According to PBEsol ΔSCF on r2SCAN+rVV10 geometries, a Cl atom (bonded to B; one of 2 alike) of intact adsorbed BCl3 on fluorinated monoclinic HfO2(001), with 7.6 bridging F per nm² (coverage 0.95 per nm²) (remark: its lab check passed, but had no case like this; one of several forms of this termination; the surface is metastable, as it has a lower form; partly dissociated, with a bond stretched by over 18%) has a Cl 2p3/2 core ionization energy (relative to the vacuum level of the surface with no adsorbate, calibrated using one experimental peak) of 204.31 eV.
According to PBEsol ΔSCF on r2SCAN+rVV10 geometries, a Cl atom (bonded to Mo, and to Zr of the surface; Cl-Mo 2.70 Å, Cl-surface Zr 2.56 Å) of intact adsorbed MoOCl4 on pristine monoclinic ZrO2(-111) (surface coverage 0.75 nm⁻²) (remark: its lab check passed, but had no case like this; partly dissociated, with a bond stretched by over 18%) has a Cl 2p3/2 core ionization energy (relative to the vacuum level of the surface with no adsorbate, calibrated using one experimental peak) of 203.29 eV.